Computed values

Cu2PtSi [C2/c] | r²SCAN | atomic volume: 12.8 Å^3/atom
Co3NiSn2 [P3, No. 143] | r²SCAN | mass per unit volume: 8.51 g cm⁻³ | formation energy ΔE_cp relative to the most competing phases: 81 meV atom⁻¹ | cohesive energy per atom: 4.21 eV atom⁻¹ | DOS at E_F: 0.56 per eV per atom
Ni3GaAl [C2/m, No. 12] | r²SCAN | modulus of elasticity in shear: 66 GPa | Young's modulus of elasticity: 177 GPa
α-Hg [R-3m] | r²SCAN+rVV10 | net magnetization: 0.00 μ_B/atom
MoCrP2 [P-6m2, No. 187] | r²SCAN | formation energy per atom: -0.55 eV atom⁻¹
BN [P63mc] | HSE06+D3 | theoretical E_g: 6.97 eV; vs experiment: BN (hexagonal, P63/mmc): band gap = 6.4 eV (approximate)
DyVO4 [I41/a] | r²SCAN | mass per unit volume: 6.53 g cm⁻³ | formation energy ΔE_cp relative to the most competing phases: 23 meV atom⁻¹
Bi2Ge2Se5 [P-3m1, No. 164] | r²SCAN+rVV10 | incompressibility: 31 GPa